## Ba2Ru7O18 in P-1, Mn substituting for Ru (site 3 of 4), 1 in 7
r2SCAN results
remark: doubtful
unit cell dimension a: 6.732 Å
b: 7.105 Å
c-axis length: 7.471 Å
mean dopant-site bond length (CN = 6): 1.923 Å
change in average atomic volume: -1.379 %

## orthorhombic Au3CuIn in Pmmn, no. 59
r2SCAN results
unit cell dimension a: 4.186 Å
b: 5.557 Å
c-axis length: 7.897 Å
crystallographic density Dx: 13.91 g/cm^3
mean NN distance: 2.682 Å
minimum atomic pair distance r_min: 2.599 Å